Calculations on atomic O adsorbed on fluorinated bixbyite Y2O3(111), with 3.1 bridging F per nm² (areal density of adsorbates: 0.52 nm⁻²) with HSE06-D3//r2SCAN+rVV10 (remark: not checked against measurements) yield an E_slab+ads − E_slab − E_ads,free of -2.79 eV and an E(adsorbate/surface) − E(surface) − ½E(O2) of -0.08 eV.
With HSE06-D3//r2SCAN+rVV10, we obtain for TaCl5 on NH2/H-terminated Si(100)-(2×1), one of each per dimer, with the NH2 groups all on one side of the dimer row (0.85 intact molecules per nm²) (remark: not checked against measurements) an E_slab+ads − E_slab − E_ads,free of -1.79 eV.
With RPBE-D3//r2SCAN+rVV10, we obtain for HCOOH on a-SiO2 with 2.1 Me3SiO and 2.1 OH per nm² (0.69 intact molecules per nm²) (remark: not checked against measurements; distant slab atoms move, so it may depend on the cell's size; one small patch, and a learned potential made the glass; the surface is metastable, as it has a lower form; at best metastable, as a reacted form is lower in r2SCAN+rVV10) an E_slab+ads − E_slab − E_ads,free of -0.50 eV.
Calculations on CO2 adsorbed on Ir(111) with a precoverage of 3.9 CH nm⁻² (surface cell area 1.03 nm²) with r2SCAN+rVV10//rev-vdW-DF2 (remark: the same calculation in rev-vdW-DF2 missed its lab check on clean surfaces) yield a chemisorption or physisorption energy (negative if bound) of -0.30 eV and a weakening of adsorption relative to the clean surface (positive if weaker) of -0.04 eV.
Calculations on AlMe2Cl adsorbed on hydroxylated monoclinic HfO2(-111), with 2.3 terminal OH and 2.3 bridging OH per nm² (0.76 intact molecules per nm²) with ωB97M-V//r2SCAN+rVV10 (remark: not checked against measurements; counts from the monomer, though the vapour can be largely dimers) yield an E_slab+ads − E_slab − E_ads,free of -2.46 eV.
Calculations on AlEt3 adsorbed on amorphous Si3N4 with 4.3 NH2 and 4.3 NH per nm² (0.86 intact molecules per nm²) with HSE06-D3//r2SCAN+rVV10 (remark: not checked against measurements; one small patch, and a learned potential made the glass; counts from the monomer, though the vapour can be largely dimers; the surface is metastable, as it has a lower form) yield an E_slab+ads − E_slab − E_ads,free of -1.94 eV.
Calculations on Mo(CO)6 adsorbed on Mo(110) precovered with 11.4 O per nm² (1.75 nm² cell) with r2SCAN+rVV10//rev-vdW-DF2 (remark: the same calculation in rev-vdW-DF2 missed its lab check on clean surfaces; the layer rearranges into a higher form than its reference, and a lower one may exist; the layer has a lower arrangement that the search missed) yield a chemisorption or physisorption energy (negative if bound) of -1.76 eV and a weakening of adsorption relative to the clean surface (positive if weaker) of 3.50 eV.
Calculations on HI adsorbed on Al/Ni-terminated NiAl(110) precovered with 4.3 I per nm² (0.94 nm² cell) with r2SCAN+rVV10//rev-vdW-DF2 (remark: the same calculation in rev-vdW-DF2 missed its lab check on clean surfaces) yield a chemisorption or physisorption energy (negative if bound) of -0.27 eV.
Calculations on AlCl3 adsorbed on hydroxylated rutile SnO2(110), with 4.7 terminal OH and 4.7 bridging OH per nm² (coverage 0.78 per nm², intact) with HSE06-D3//r2SCAN+rVV10 (remark: not checked against measurements; depends on the slab's thickness; counts from the monomer, though the vapour can be largely dimers; a bond of the surface opens) yield an E_slab+ads − E_slab − E_ads,free of -2.45 eV.
With r2SCAN+rVV10, we obtain for As(NMe2)3 adsorbed on bare Cu(111) (coverage 1.14 per nm², intact) (remark: this method missed its lab check) an E_slab+ads − E_slab − E_ads,free of -1.62 eV.
With rev-vdW-DF2, we obtain for trifluoroacetylacetone (enol) adsorbed on Ru(0001), with a quarter layer of O in hcp hollows (2×2) (0.99 intact molecules per nm²) (remark: not checked against measurements) an E_slab+ads − E_slab − E_ads,free of -1.13 eV.
With r2SCAN+rVV10, we obtain for pyrrole adsorbed on diamond(100)-(2×1), with one H on each dimer atom (0.99 intact molecules per nm²) (remark: not checked against measurements) an E_slab+ads − E_slab − E_ads,free of -0.38 eV.
Calculations on AlMe2Cl adsorbed on Ge(110) with one H on each top Ge atom (0.74 intact molecules per nm²) with HSE06-D3//r2SCAN+rVV10 (remark: not checked against measurements; counts from the monomer, though the vapour can be largely dimers) yield an E_slab+ads − E_slab − E_ads,free of -0.67 eV.
Calculations on acetone adsorbed on hydroxylated monoclinic ZrO2(-111), with 4.5 bridging OH per nm² (0.75 intact molecules per nm²) with RPBE-D3//r2SCAN+rVV10 (remark: not checked against measurements; a bond of the surface opens) yield an E_slab+ads − E_slab − E_ads,free of -0.96 eV.
With HSE06-D3//r2SCAN+rVV10, we obtain for Hf(OMe)4 adsorbed on 4H-SiC(0001), with one OH on each top Si atom (1.02 intact molecules per nm²) (remark: not checked against measurements; an idealized termination; counts from the monomer, though the vapour can be largely dimers) an E_slab+ads − E_slab − E_ads,free of -1.69 eV.
Calculations on RuCp2 adsorbed on amorphous Al2O3 with 7.2 F per nm² (coverage 0.90 per nm², intact) with RPBE-D3//r2SCAN+rVV10 (remark: not checked against measurements; one small patch, and a learned potential made the glass; the surface is metastable, as it has a lower form) yield an E_slab+ads − E_slab − E_ads,free of -0.92 eV.